Within PBEsol on HSE06 geometries, the N-Zn pair (N$_{O}$–Zn$_{Ga}$) in InGaZnO$_{4}$ (P2/m, #10) (Ga and Zn ordered in rows, charge +3, spin 1/2, on the O site with 1 Ga and 3 In at a mean 2.15 Å, about C1 symmetry, nucleus: In with 6 O at 2.12 to 2.32 Å, 3.07 Å from the atom with the most spin) (remark: the isotropic part lacks core polarization) is found to have an indium-115 isotropic HFC constant of 71.9 MHz and an anisotropic ¹¹⁵In hyperfine interaction constant b (A∥ = a + 2b) of 2.86 MHz.
Within PBEsol on HSE06 geometries, a vacancy of In in bixbyite In2O3 (Ia-3) (charge 0, spin 1/2, on the In site with 6 O at a mean 2.19 Å, about C2 symmetry, nucleus: In with 6 O at 2.13 to 2.47 Å, 2.47 Å from the atom with the most spin, mean of 2 alike) (remark: the isotropic part lacks core polarization) is found to have an indium-115 isotropic HFC constant of -36.8 MHz and an anisotropic ¹¹⁵In hyperfine interaction constant b (A∥ = a + 2b) of 0.71 MHz.
A missing In atom (V$_{In}$) in zinc-blende InP (charge -2, spin 1/2, about C3v symmetry, nucleus: In with 4 P at 2.56 Å, 4.79 Å from the atom with the most spin, mean of 3 alike) was studied in DD-PBE0 on HSE06 geometries (remark: the isotropic part lacks core polarization), where its indium-115 isotropic HFC constant equals -13.5 MHz and its anisotropic ¹¹⁵In hyperfine interaction constant b (A∥ = a + 2b) equals -0.34 MHz.
Within PBEsol on HSE06 geometries, the In-Fe pair (In$_{Si}$–Fe$_{i}$) in diamond cubic Si (Fd$\bar{3}$m, #227) (charge 0, spin 3/2, about C2v symmetry, nucleus: In with 4 Si at 2.51 to 2.62 Å and 1 Fe at 2.74 Å, part of the defect, 2.74 Å from the atom with the most spin) (remark: the isotropic part lacks core polarization) is found to have an indium-115 isotropic HFC constant of -7.30 MHz and an anisotropic ¹¹⁵In hyperfine interaction constant b (A∥ = a + 2b) of 19.5 MHz.